Task: estimate the GGA-PBEsol result for La4MnFeCo2Si4 (I-42m).
Answer: heat of formation -0.7 eV atom⁻¹

Task: estimate the PBE+D3(BJ) result for a 2D slab of TaSn2S5Se (Cm) (2-layer stack).
Answer: DOS within ~0.2 eV of E_F 0.202 states/eV per atom

Task: estimate the PET-OMAD-S (machine-learned potential) result for a (100)-oriented surface of ε-Au3In (t_film = 4.7 Å).
Answer: surface formation energy 0.8 J m⁻²

Q: What does GGA-PBE give for a (010)-oriented surface of Cs2ZrPAs (Immm) (t_film = 10.7 Å)?
A: The DOS within ~0.2 eV of E_F is 0.900 states/eV per atom.

Task: estimate the GGA-PBEsol result for a (001)-oriented surface of B1 silver chloride (t_film = 11.1 Å).
Answer: calculated energy gap 1.0 eV
As measured, bulk AgCl (Fm-3m) has a band gap of 3.2 eV (indirect).

Q: What does LDA give for a neutral Ga-on-As antisite (GaAs) (next to 1 Al and 3 Ga) in Ga2AlAs3 (P3m1) (supercell size: 54 atoms) (remark: doubtful)?
A: The total magnetization of the cell is 0.240 Bohr magnetons and the max. atomic spin moment m_s is 0.062 Bohr magnetons.

Task: estimate the GGA-PBE result for P replacing C (PC) in Ta2W3CN4 (P-6m2) (1 in every 4 substituted).
Answer: DOS within ~0.4 eV of E_F 0.363 states/eV per atom

Task: estimate the GGA-PBE result for a neutral vacant O site (VO) (next to 1 Ti and 2 Zr) in ordered Zr0.5Ti0.5O2 (P2/c) (supercell size: 36 atoms, reference: pure elements) (remark: doubtful: it includes the strain energy of another functional's geometry).
Answer: defect formation enthalpy ΔH_f 5.8 eV